tetragonal Li₄Be₂SnGe (space group #115); DFT-HSE06; calculated band gap: 0.3 eV
monoclinic CoFe₃PtNi₃ (space group #8); DFT-PBEsol; calculated band gap: 0.0 eV
monoclinic TaNbO₅(0 1 0) surface (space group #11), film thickness 9.6 Å; DFT-PBEsol; calculated band gap: 2.1 eV
Nb5Al3 (space group I4/mcm), (101) surface, 9.1 Å film; r2SCAN+D3(BJ)-ATM; calculated band gap: 0.0 eV
tetragonal BaPdSiGe₂(1 0 0) surface (space group #107), film thickness 9.0 Å; r2SCAN+SOC; calculated band gap: 0.0 eV
Cd3Zn2S2Se3 (space group R3m), (11-20) surface, 6.1 Å film; DFT-r2SCAN; calculated band gap: 2.2 eV
monoclinic TaPt₂SSe₅ (space group #8), two-dimensional (2D) nanosheet, 1-layer; DFT (LDA); calculated band gap: 0.0 eV
monoclinic Bi₂TeSeS (space group #12); HSE06+D3; calculated band gap: 0.8 eV
tetragonal Ni₆SnTe₂(1 0 0) surface (space group #107), film thickness 7.5 Å; HSE12s; calculated band gap: 0.0 eV
Ir₂In₃, (0001)-oriented film, thickness ≈ 11 Å; optB88-vdW; calculated band gap: 0.0 eV
Ni5Si (space group P-62m), (10-10) surface, 14.7 Å film; DFT (LDA); calculated band gap: 0.0 eV
Fe2AgS3 (space group P21/c), (001) surface, 10.6 Å film; DFT-PBEsol (remark: doubtful); calculated band gap: 0.0 eV